[HSE] Cd4ZnO5 in R3m, (11-20) surface, 3.5 Å film: electron affinity = 3.69 eV
[HSE] zinc-blende FeN: D(E) averaged from about 0.4 eV below to about 0.4 eV above EF = 0.311 states/eV per atom
[OFR2] Heusler TiCu2Al, iron incorporated on the titanium sublattice (Fe_Ti), on 1 of 8 sublattice sites (remark: doubtful: it includes the strain energy of another functional's geometry): substitution energy = 1.43 eV
[SG4] Ti5Cr in Cmmm, (1 0 0) face, 8.9 Å thick: workfunction = 4.00 eV
[HSE] NbWCo3Ni3 in Amm2: D(E) averaged from about 0.4 eV below to about 0.4 eV above EF = 0.363 states/eV per atom
[rVV10] ordered In0.25Ga0.5Al0.25P in P3m1, thallium incorporated on the indium sublattice (Tl_In), on 1 of 4 sublattice sites (remark: doubtful: it includes the strain energy of another functional's geometry): substitution energy = 1.10 eV
[r²SCAN] FeCo6P4 in P-6m2, neutral phosphorus vacancy (V_P) (9-fold site), 33-atom supercell (remark: not the ground state): D(E) averaged from about 0.4 eV below to about 0.4 eV above EF = 0.605 states/eV per atom, spin polarisation near the Fermi level = -38.08 %, net magnetic moment of the simulation cell (spin only) = 15.87 μB, maximum site-projected spin moment = 2.967 μB
[GGA-PBEsol] Sc5Si3 in P63/mcm, Pb substituting for Si, 1 in 12: D(E) averaged from about 0.4 eV below to about 0.4 eV above EF = 0.706 states/eV per atom
[HSE] Sc2TeS in R3m, (11-20) surface, 7.5 Å film: D(E) averaged from about 0.2 eV below to about 0.2 eV above EF = 0.419 states/eV per atom
[GGA-PBEsol] InAu2SnBi in C2/m (remark: without LO-TO splitting): top zone-centre optical mode = 163 cm-1
[SevenNet-l3i5 (machine-learned potential)] CsTiO6I in P312: lowest optical-branch frequency at the BZ center (negative for an imaginary mode) = 48.21 cm-1
[r²SCAN] TiSe2S in P21/m (remark: doubtful: it includes the strain energy of another functional's geometry): ΔHf = -1.00 eV atom⁻¹